Calculated properties

1. F-43m ZnSe containing 6.9×10²⁰ cm⁻³ of Ga_Zn defects (3.12% of Zn sites), neutral dopants in a periodic supercell, undoped r2SCAN lattice parameters, without SOC: DFT-r2SCAN (remark: not checked against measurements; its carriers are neither clearly free nor bound; the conduction band edge is ill-defined) shift of the lowest majority-spin component of the split CBM relative to the undoped CBM -0.268 eV, lowest majority-spin CBM sublevel spectral weight 73 %, energy shift upon doping of the second-lowest majority-spin level of the split conduction band minimum 0.434 eV, majority-spin spectral weight of the second-lowest level of the split bottom of the conduction band 26 %
2. β-Ga2O3 (C2/m) with P on 4.17% of the Ga sites (1.6×10²¹ cm⁻³), periodic array of neutral dopants, site beside 4 O, at the undoped r2SCAN lattice, site symmetry m, no spin-orbit coupling: HSE06 on r²SCAN geometries (remark: not checked against measurements; another form is close in energy, and other methods may prefer it; the conduction band edge is ill-defined) shift of the lowest split CBM level upon doping -1.614 eV, spectral weight (split conduction band edge, lowest level) 29 %, shift of the second-lowest split CBM level upon doping 0.416 eV, spectral weight (split conduction band edge, 2nd-lowest level) 68 %